| crystal | symmetry | case | method | remark | result |
|---|---|---|---|---|---|
| TiNb15 | Pm-3m | (110)-plane biaxial strain: +1.6% | HISS | - | electronic density of states near the Fermi level (within about 0.4 eV) 1.125 states/eV per atom; elastic strain energy 1.664 meV per atom; direction-averaged in-plane stress σ_ip (positive for tension) -0.438 GPa |
| Ba2UAu2S5 | C2/m | - | DFT (PBEsol) | - | mean bond length between the Au site and its 4 nearest neighbours 2.477 Å |
| MnFe4Co4Ni | P4mm | - | DFT (PBEsol) | - | volume 10.5 A^3/atom |
| Ca3SeO6 | R-3 | - | DFT (PBEsol) | - | bulk modulus 120 GPa |
| PtAuAg2 | R-3m | -1.2% axial strain in the [0001] direction | DFT (PBEsol) | doubtful | elastic strain energy 1.407 meV per atom |
| Ca2ScAgTe4 | P2/m | - | MS2 | doubtful: it includes the strain energy of another functional's geometry | E_f -1.19 eV per atom |
| Mg5ZnS2Te4 | P3m1 | - | DFT-LDA | doubtful: it includes the strain energy of another functional's geometry | E_f -0.93 eV per atom |
| PdFe5B2 | Immm | - | HISS | doubtful: it relaxed to a cell whose proportions differ from the given one's by over 8% | electronic density of states near the Fermi level (within about 0.2 eV) 0.257 states/eV per atom; spin polarization near the Fermi level -25.38 %; highest spin moment of any atom 3.151 μB |
| La3NbO7 | Pnma | - | r²SCAN+SOC | doubtful | m_e* 1.60 mₑ |
| Li3NbO4 | I-43m | - | WC | - | calculated E_gap 4.09 eV |
| ReTi2S2Se4 | P3m1 | - | r²SCAN+D3(BJ) | - | electronic density of states near the Fermi level (within about 0.2 eV) 0.393 states/eV per atom |
| LaRuC2 | Cmcm | shear strain of +4.5% between the [001] and [100] directions | DFT (PBEsol) | - | electronic density of states near the Fermi level (within about 0.2 eV) 0.544 states/eV per atom; elastic strain energy 11.49 meV per atom; stress in shear 5.856 GPa |